Simulation summary

Calculations on ThAu₂Tl₂Te₄ in C2/m with r2SCAN+rVV10 yield an electron effective mass at 12° from c* of 0.38 m₀, a m_e* along b of 0.53 m₀ and an electron effective mass at 12° from the a axis of 0.73 m₀.
With DFT-r2SCAN, we obtain for BaGe3 in P63/mmc a magnitude of C_Q(Ge) of 39.1 MHz and a highest zero-field quadrupole resonance frequency of the Ge nuclei of 6.33 MHz.
Calculations on TaMoIrPt in Pmmm with DFT-r2SCAN yield a CIELAB lightness of 80, a CIE 1976 a* coordinate of 0.00, a colour coordinate b* of 0.00 and a chroma (C*_ab) of 1.
Calculations on Pd₃NiV₂ in Pmm2 with DFT-r2SCAN yield a magnetic moment of 0.00 Bohr magnetons per atom.
With DFT-r2SCAN, we obtain for Cu₂AgTeS in P2₁/m a shortest Cu–S bond length of 2.30 Å, a shortest Ag–S bond length of 2.56 Å and a shortest Cu–Te bond length of 2.61 Å.
Calculations on MnCuLa₂O₆ in C2/m with r2SCAN+U yield an average Bader volume per La atom of 17.4 Å³, an average Bader volume per Cu atom of 8.2 Å³, an average Bader volume per Mn atom of 6.5 Å³ and an average Bader volume per O atom of 11.4 Å³.
With DFT-r2SCAN, we obtain for SrRuO3 in Cmcm a ruthenium 4d occupation number per atom of 5.9, a barycentre of the filled part of the Ru 4d band referenced to the valence band edge E_v of -3.41 eV, an oxygen 2p occupation number per atom of 5.0 and a barycentre of the filled part of the O 2p band referenced to the valence band edge E_v of -3.82 eV.
With DFT-r2SCAN, we obtain for Ba5Ho8Zn4O21 in I4/m an elastic stiffness C16 of 6.8 GPa.
With r2SCAN+U+rVV10, we obtain for MnAl(HPO4)2(OH)·6H2O in P-1 an elastic stiffness C45 of 1.6 GPa, an elastic stiffness C46 of 5.0 GPa and an elastic stiffness C56 of -4.7 GPa.
Calculations on C₂₂H₂₇Cl₂NPb in C2 with r2SCAN+rVV10 yield an electron effective mass at 13° from the c axis of 3.3 m₀, an effective mass of electrons at an angle of 13° to the normal of the (100) plane of 3.7 m₀ and a m_e* along b of 3.9 m₀.
Calculations on AgAsS₂ in P2₁ with DFT-r2SCAN yield a shortest As–S bond length of 2.23 Å and a shortest Ag–S bond length of 2.54 Å.
With r2SCAN+rVV10, we obtain for Mg4SnSe6 in Cc a density of states effective mass for electrons of 0.29 m₀, an effective density of states at the conduction band edge at 300 K of 3.9e+18 cm⁻³, an energy distance from the lowest conduction band to the next of 0.50 eV, an effective hole mass of 2.3 m₀, a hole density-of-states effective mass of 5.2 m₀ and an effective valence band density of states (300 K) of 3e+20 cm⁻³.